WC gives a (110) slab of monoclinic Ni3In4 intermetallic in C2/m (11.6 Å thick film) a density of states within about 0.2 eV of the Fermi energy of 0.610 states/eV per atom.

r²SCAN+SOC predicts that Sr2PdIn2 in C2/m has a density of states within about 0.2 eV of the Fermi energy of 0.566 states/eV per atom.

OFR2 gives the (311) surface of Pd in Fm-3m (10.5 Å film) a density of states within about 0.2 eV of the Fermi energy of 2.191 states/eV per atom.

DFT-PBEsol predicts that the (101) surface of Mn2GeSe4 in I-42m (15.2 Å film) (remark: not the ground state) has a density of states within about 0.2 eV of the Fermi energy of 0.204 states/eV per atom, an electron spin polarization in an energy window around EF of 62.39 % and a maximum local spin moment of 4.071 μ_B.